First-principles data

Crystal  Symmetry  Method  Formation energy [eV/atom]
Ni5Al2Ge  Cmmm  r²SCAN  -0.5